We ran r2SCAN+rVV10 with PBEsol's Born charges and ε∞ on rock-salt-structured ZnO with Zn-site Be substitution (4 in 16 f.u.) (one quasi-random cell, stress-free, space group P1, pseudocubic axes a ≤ b ≤ c, single domain at 0 K and fixed strain) (remark: not checked against measurements; the rock-salt cell is probably only metastable; the rock-salt cell is far from its ideal form; functionals give different forms of the rock-salt cell) and found that its differential permittivity along c averaged over fields from −1 to +1 MV/cm is 35.3, its polarization change ΔP from 0 to 1 MV/cm along the stiffer of the ±c directions is 2.45 μC/cm2, its stored energy per unit volume at 1 MV/cm applied along c in the stiffer sense is 1.09 J/cm³, its P_ind (1 MV/cm, c axis, softer polarity) is 3.62 μC/cm2 and its dielectric energy storage density at 1 MV/cm along the more polarizable of the +c and −c directions is 1.78 J/cm³.

We ran r2SCAN+rVV10 on polar orthorhombic (Pca21) ZrO2 with Mg on 3.12% of the cation sites and Ta on 6.25% of the cation sites (stress-free, one quasi-random Zr29Ta2MgO64 cell, uniform polarization reversal through the tetragonal structure) (remark: this method missed its lab check; real films switch at far lower fields) and found that its intrinsic coercive field from the maximum slope of the switching path, forward is 9.8 MV/cm and its backward-switching intrinsic Ec, from the steepest gradient of the energy–polarization path is 10.5 MV/cm.

We ran r2SCAN on HSE06 geometries on Ca on Ga's site next to Fe on Ga's site in wurtzite GaN (P63mc) (charge +1, spin 5/2, about Cs symmetry, nucleus: Ga with 4 N at 1.92 to 1.97 Å, 6.24 Å from the atom with the most spin, mean of 2 alike) (remark: the ground state is unsure; the isotropic part lacks core polarization; in a test radical the isotropic part was over 25% off the all-electron value) and found that its ⁶⁹Ga isotropic hyperfine coupling is -17.9 MHz and its dipolar hyperfine coupling T(⁶⁹Ga) (A∥ = A_iso + 2T) is 0.51 MHz.

We ran DFT-HSE06 on a La–Y defect pair (La(Hf)–Y(Zr)) in ordered Hf0.5Zr0.5O2 (Pc) (polar orthorhombic phase, Hf and Zr in alternate (001) planes, charge -1, spin 1/2, about C1 symmetry, nucleus: Zr with 7 O at 2.04 to 2.22 Å, 3.19 Å from the atom with the most spin) (remark: this charge is never the stable one; the defect's images may have set the spin's place; the isotropic part is numerically unsure by about 3 MHz; the isotropic part lacks core polarization) and found that its ⁹¹Zr hyperfine interaction tensor eigenvalue closest to zero is 5.10 MHz, its A(⁹¹Zr) principal value (middle in magnitude) is 5.80 MHz and its largest-magnitude principal value of the ⁹¹Zr hyperfine tensor is 6.41 MHz.

When a Si dangling bond (backed by three Si, a centre of the Pb family) with Sb in place of the Si near the interface of Si(001)/SiO2 interface, model 3 (0.9 Å into the Si from interface 1) is calculated with HISS (remark: one site in one model; shallow levels aren't counted), the stable charge state throughout the Si band gap is 0.00 e.

When diffusion of subsurface H toward the Pd(111) surface (the most weakly bound atom of an adsorbed layer of 10.1 H atoms/nm² (6 per cell), with the others left on the surface, from its most stable site up to 2.15 Å deep to that on the surface, no tunneling) is calculated with rev-vdW-DF2 + harmonic transition-state theory (remark: not checked against measurements), the decimal logarithm of the rate constant k in reciprocal seconds at 200 °C is 11.4, the decimal logarithm of the rate constant k in reciprocal seconds at 300 °C is 11.6 and the decimal logarithm of the rate constant k in reciprocal seconds at 400 °C is 11.8.

We ran DFT-r2SCAN on an interstitial P atom in o-hafnium(IV) oxide (Pca2_1) (remark: the guest may have taken a host atom's site) and found that its Q_Bader(P), q = -3 is -1.34 e.

We ran DFT-HSE06 on Si-site Re in low quartz (silicon(IV) oxide) (charge 0, spin 1/2, about C2 symmetry, nucleus: O with 1 Si at 1.62 Å and 1 Re at 1.89 Å, 1.89 Å from the atom with the most spin, mean of 2 alike) and found that its Fermi contact hyperfine coupling a_iso of ¹⁷O is -1.85 MHz, its ¹⁷O anisotropic HFCC A_aniso (A∥ = A_iso + 2A_aniso) is -11.6 MHz, its quadrupolar coupling constant χ of oxygen-17 is -4.72 MHz, its EFG asymmetry (Vxx − Vyy)/Vzz is 0.35, its spin density integrated over the atom's Voronoi cell is 0.066 electrons and its site-projected net spin of p character (PAW sphere) is 0.035 electrons.

We ran DFT-r2SCAN on an O atom (bonded to 1 In and 3 Zn; to 2 In and 2 Zn without the defect; 3.70 Å from the defect) at interstitial H (charge +1; as a hydroxyl; nearest metals Ga at 2.4 Å, Ga at 2.6 Å, In at 2.8 Å, In at 3.1 Å and Zn at 3.3 Å) in amorphous InGaZnO4 of low density (5.24 g/cm³) (remark: not checked against measurements; a learned potential made the glass; includes a lasting rearrangement of the glass; without the cell's charged background, about 0.2 eV higher per unit of positive charge; with the core hole its sign may differ) and found that its initial-state oxygen 1s core-electron binding energy minus its mean value in the film without defects is -0.11 eV and its change in the atom's initial-state O 1s binding energy on introducing the defect is 0.01 eV.

When an O atom (bonded to 1 In and 2 Ga; 2.35 Å from the defect) at interstitial H (charge -1; as a hydroxyl; nearest metals In at 2.4 Å, Ga at 2.5 Å, Ga at 2.7 Å, In at 2.8 Å and In at 2.8 Å) in non-crystalline In–Ga–Zn oxide with [In]:[Ga]:[Zn] = 1:4:1 is calculated with LAK on r2SCAN geometries (remark: such values missed their lab check; a learned potential made the glass; metals trap two of the electrons, and in HSE06 such forms are almost never as stable as charge +1; includes a lasting rearrangement of the glass), the nuclear quadrupole coupling constant C_Q of ¹⁷O is 4.46 MHz.

When the reaction MoH2Cp2* → MoHCp2* + H* on Si-terminated tetragonal MoSi2(112) precovered with 3.0 (Cp) per nm² (1.65 nm² cell) is calculated with RPBE//rev-vdW-DF2 (remark: the search may have missed a lower arrangement of the layer; any barrier to entering the layer is left out), the transition-state energy relative to the gas-phase reactant is 2.22 eV.

When a Zn atom (bonded to 4 O; to 5 O without the defect; 3.80 Å from the defect) at an O vacancy with one H 2.4 Å away (charge -1; as H on metal; the missing O was bonded to 2 In, 1 Ga and 1 Zn; the metals nearest to the vacant site are In at 1.7 Å, Ga at 1.9 Å, Zn at 2.3 Å, In at 2.6 Å and Zn at 3.4 Å) in amorphous In-Ga-Zn oxide (In:Ga:Zn = 1:3:6) is calculated with DFT-r2SCAN (remark: such values missed their lab check; a learned potential made the glass; it may ionize in a larger cell; metals trap two of the electrons, and in HSE06 such forms are almost never as stable as charge +1), the C_Q (e²qQ/h) of ⁶⁷Zn is 18.0 MHz and the electric-field-gradient (EFG) asymmetry η is 0.84.

When the recoil ejection of H from the surface of Si(100)-(2×1), with one H on each dimer atom, then modified (added HCl: 3.4 per nm²) (kick along the outward normal to the H atom, which has 1 H-Si bond to the surface and lies 2.10 Å below the highest atom, 1.18 nm² cell at 0 K) is calculated with RPBE on r2SCAN geometries (remark: the same calculation in r2SCAN missed its lab check on differences between elements' cohesive energies), the ΔE for removal of neutral H to infinity (all atoms frozen) is 3.32 eV.

When the reaction Al(C2H5)(EtCp)* → Al(EtCp)* + C2H5* on Al-terminated Ni2Al3(10-11) is calculated with rev-vdW-DF2 (remark: this method puts whole depositions too far uphill; an adsorbate's ring lies on the surface, and has nearly left its metal), the surface reaction energy ΔE, each adsorbate in its own cell is -0.19 eV.

We ran DFT (LDA) on cation-deficient rocksalt ZnO with 2.08% Hf and 2.08% compensating vacancies on the cation sublattice (stress-free, one quasi-random Zn46HfO48 cell) (remark: not checked against measurements) and found that its lattice parameter a is 4.221 angstrom.

We ran LDA on PBEsol geometries on Zr randomly substituted for Al in tetragonal copper dialuminide (CuAl2) (I4/mcm) (6.2 per 100 lattice sites, or 9% of the Al sites) (remark: many defects may have changed form on relaxing; not fully relaxed) and found that its density of states at the Fermi level is 0.35 states/(eV atom).